When LaPN$_2$ in C2/c is calculated with strained cells' stresses (r2SCAN), the longitudinal modulus, as AMSET was given it is 124 GPa. We ran strained cells' stresses (r2SCAN) on Mg$_4$TeSe$_2$S in P$\bar{4}$m2 and found that its longitudinal modulus, as AMSET was given it is 71 GPa. We ran strained cells' stresses (r2SCAN+rVV10) on ZrOTe in P4/nmm and found that its longitudinal modulus, as AMSET was given it is 106 GPa. When columbite-type CdV$_2$O$_6$ is calculated with strained cells' stresses (r2SCAN), the longitudinal modulus, as AMSET was given it is 197 GPa. We ran strained cells' stresses (r2SCAN+rVV10) on AgIn$_3$P$_2$Te$_2$ in P$\bar{4}$m2 and found that its longitudinal modulus, as AMSET was given it is 83 GPa. When chalcopyrite ZnGeP$_2$ in I$\bar{4}$2d is calculated with strained cells' stresses (r2SCAN), the longitudinal modulus, as AMSET was given it is 158 GPa. When AgAlSeS in Cc is calculated with strained cells' stresses (r2SCAN+rVV10), the longitudinal modulus, as AMSET was given it is 87 GPa. We ran strained cells' stresses (r2SCAN) on ScAlCO in R$\bar{3}$m (temperature: 900, bands: hse06, carriers: electrons, doping: 19) and found that its longitudinal modulus, as AMSET was given it is 358 GPa. When the silver scandium selenide AgScSe$_2$ in P$\bar{3}$m1 is calculated with strained cells' stresses (r2SCAN), the longitudinal modulus, as AMSET was given it is 98 GPa. We ran strained cells' stresses (r2SCAN+rVV10) on the indium telluride InTe in P6$_3$/mmc and found that its longitudinal modulus, as AMSET was given it is 40 GPa. We ran strained cells' stresses (r2SCAN+rVV10) on 1T-ZrSe2 in P-3m1 (temperature: 900, bands: hse06, carriers: electrons, doping: 19) and found that its longitudinal modulus, as AMSET was given it is 66 GPa. When Cu$_2$SiSe$_3$ in Cc (temperature: 600, bands: hse06, carriers: holes, doping: 19) is calculated with strained cells' stresses (r2SCAN+rVV10), the longitudinal modulus, as AMSET was given it is 118 GPa. We ran strained cells' stresses (r2SCAN) on Ag$_7$Te$_2$Br$_3$ in Cmc2$_1$ and found that its longitudinal modulus, as AMSET was given it is 49 GPa. We ran strained cells' stresses (r2SCAN+U+rVV10) on ZrGeO$_3$ in R$\bar{3}$ and found that its longitudinal modulus, as AMSET was given it is 76 GPa. We ran strained cells' stresses (r2SCAN+rVV10) on chalcopyrite BeSiAs$_2$ and found that its longitudinal modulus, as AMSET was given it is 171 GPa. We ran strained cells' stresses (r2SCAN+rVV10) on the scandium indium sulfide ScIn$_3$S$_6$ in R3 and found that its longitudinal modulus, as AMSET was given it is 127 GPa. We ran strained cells' stresses (r2SCAN+U) on Cu$_2$Cd$_3$(PO$_4$)$_4$ in P1 and found that its longitudinal modulus, as AMSET was given it is 88 GPa. When the barium indium phosphide Ba$_3$In$_2$P$_4$ in C2/c is calculated with strained cells' stresses (r2SCAN+rVV10), the longitudinal modulus, as AMSET was given it is 78 GPa. We ran strained cells' stresses (r2SCAN+rVV10) on AgCd$_2$GaSe$_2$S$_2$ in Cm (temperature: 600, carriers: electrons, doping: 19) and found that its longitudinal modulus, as AMSET was given it is 73 GPa. We ran r2SCAN on FeSi$_4$P$_4$ in P1 (temperature: 900, carriers: holes, doping: 19) and found that its longitudinal modulus, as AMSET was given it is 254 GPa. We ran strained cells' stresses (r2SCAN+rVV10) on the bismuth copper telluride BiCuTe$_2$ in Pnma and found that its longitudinal modulus, as AMSET was given it is 67 GPa. We ran strained cells' stresses (r2SCAN+rVV10) on the rubidium tin arsenide RbSn$_3$As$_3$ in Pnma (temperature: 900, bands: hse06, carriers: holes, doping: 19) and found that its longitudinal modulus, as AMSET was given it is 47 GPa. We ran strained cells' stresses (r2SCAN) on the calcium silver tin sulfide CaAg$_2$SnS$_4$ in P$\bar{4}$2m and found that its longitudinal modulus, as AMSET was given it is 64 GPa. When Ba3Mo2O9 in R-3c (temperature: 900, bands: hse06, carriers: electrons, doping: 19) is calculated with strained cells' stresses (r2SCAN), the longitudinal modulus, as AMSET was given it is 113 GPa.